I4/mmm Pt2Si(101) on P63/mcm Ti5Si3(10-10) by r2SCAN+rVV10 -> work of separation 4.02 J/m², shortest distance across 2.38 Å, contact potential 1.40 eV
Mg(0001)/BAs(110) by r2SCAN+rVV10 (remark: this method failed a lab check: work of separation) -> work of separation 1.67 J/m²
Ca4Bi2O(001)/Si(100), coincidence cell 2 by r2SCAN+rVV10 -> work of separation 0.955 J/m², shortest distance across 2.76 Å, interface dipole -1.49 eV
P63/mmc Ti2AlN(10-10) on F-43m CdSe(110) by r2SCAN+rVV10 (remark: this method failed a lab check: work of separation) -> work of separation 0.972 J/m²
Ia-3 Gd2O3(110) on F-43m ZnS(110) by r2SCAN+rVV10 -> work of separation 1.46 J/m², shortest distance across 1.93 Å, interface dipole -2.66 eV
Mo3Ge(110)/Al(110) by r2SCAN+rVV10 -> work of separation 4.54 J/m², shortest distance across 2.55 Å, contact potential -0.167 eV
film of Ir(111) on SrO(001) by r2SCAN+rVV10 (remark: this method failed a lab check: a work of adhesion's change between two substrates) -> work of separation 1.03 J/m², work of adhesion (at most twice the metal's surface energy) 1.03 J/m², contact angle 130 degrees
PbSe(110)/BaZrO3(110), coincidence cell 2 by r2SCAN+rVV10 -> work of separation 1.09 J/m², shortest distance across 2.27 Å, interface dipole 0.236 eV
film of Rh(111) on Y2SiO5(−111) by r2SCAN+rVV10 (remark: this method failed a lab check: a work of adhesion's change between two substrates) -> work of separation 1.30 J/m², work of adhesion (at most twice the metal's surface energy) 1.30 J/m², contact angle 121 degrees
Fm-3m Th(111) on P63/mmc Hf(0001) by r2SCAN+rVV10 -> work of separation 2.93 J/m², shortest distance across 3.00 Å, contact potential -1.02 eV
cubic CuI(100)/monoclinic Ga2O3(100) by r2SCAN+rVV10 -> work of separation 0.363 J/m², shortest distance across 2.08 Å, interface dipole 0.963 eV
TiAl(101) on MgF2(100) (rutile structure) by r2SCAN+rVV10 (remark: this method failed a lab check: a work of adhesion's change between two substrates) -> work of separation 0.480 J/m², work of adhesion (at most twice the metal's surface energy) 0.483 J/m², contact angle 140 degrees
Cs2TeCl6(100)/TaON(100) by r2SCAN+rVV10 -> work of separation 0.283 J/m², shortest distance across 2.80 Å, interface dipole -2.62 eV
Pnnm OsAs2(010) on Fd-3m Si(110), fit 3 by r2SCAN+rVV10 -> work of separation 2.60 J/m², shortest distance across 2.37 Å, interface dipole -0.335 eV
KLaS2(0001)/KNdS2(0001), coincidence cell 3 by r2SCAN+rVV10 -> work of separation 1.28 J/m², shortest distance across 3.21 Å, interface dipole -0.0353 eV
Pm-3m NiAl(110) on I-42d AgAlTe2(103), fit 4 by r2SCAN+rVV10 (remark: this method failed a lab check: work of separation) -> work of separation 1.28 J/m²
Li(100)/Mo2GaC(0001), coincidence cell 3 by r2SCAN+rVV10 -> work of separation 2.46 J/m², shortest distance across 2.36 Å, contact potential -1.60 eV
TiSe(10-10)/Ru(0001), coincidence cell 2 by r2SCAN+rVV10 -> work of separation 2.84 J/m², shortest distance across 2.32 Å, contact potential -1.15 eV
P-62m CaAgP(0001) on P63/mmc MoTe2(0001) by r2SCAN+rVV10 -> work of separation 0.495 J/m², shortest distance across 3.19 Å, interface dipole -1.68 eV
W5Si3(100)/TiGe2(111) by r2SCAN+rVV10 -> work of separation 2.70 J/m², shortest distance across 2.47 Å, contact potential -0.0508 eV
Pm-3m Ti3AlC(111) on Fm-3m Cu(111), fit 2 by r2SCAN+rVV10 -> work of separation 3.93 J/m², shortest distance across 2.39 Å, contact potential -0.467 eV
Pnma GdAlO3(100) on Ia-3 Lu2O3(110) by r2SCAN+rVV10 -> work of separation 1.99 J/m², shortest distance across 2.15 Å, interface dipole 0.802 eV
V5Si3(100)/CuAl2(101) by r2SCAN+rVV10 -> work of separation 3.69 J/m², shortest distance across 2.32 Å, contact potential -0.968 eV
Pnnm CuSe2(010) on Pm-3m MgPd(110) by r2SCAN+rVV10 -> work of separation 1.72 J/m², shortest distance across 2.46 Å, contact potential 1.05 eV